Computed values

otherwise H-covered Si(001)-2×1, reaction SiH2Cl* + H* → SiH2* + HCl(g) (elimination from an adsorbed fragment; the group's Cl leaves with the other site's H, and its Si atom bonds to that site) at the two atoms of one dimer (Si-SiH2Cl and Si-H), 2.36 nm² cell / r2SCAN+rVV10 / zero-point correction to the activation barrier, from the start of the path -0.11 eV / ΔZPE of reaction (to separated products) -0.09 eV
α-quartz SiO2(0001) with a geminal silanol density of 9.7 nm⁻², etch step (*O)SiF3 + Cl2(g) → *OCl + SiClF3(g) (Cl2 breaking the last Si-O back bond; once the site has reacted with 1 HF), 1.44 nm² surface cell / r2SCAN+rVV10 / ZPE correction to the activation energy from the adsorbed state 0.00 eV / zero-point energy correction to the TS energy with respect to the isolated reactants 0.01 eV / ZPE(adsorbed reactant state) − ZPE(separated reactants) 0.01 eV / zero-point correction ΔE_ZPE to the energy of reaction from isolated reactants to isolated products -0.02 eV